{"formula": "cubic copper telluride Cu7Te", "sg": "Fm-3m, #225", "case": "lattice parameters set to Pd7Te values", "xc": "HSE12", "density of states within about 0.2 eV of the Fermi energy [states/eV per atom]": 0.312}
{"formula": "Sn3Se4Te2", "sg": "P3m1", "xc": "r2SCAN+D3(BJ)", "ΔEf [eV atom⁻¹]": -0.31}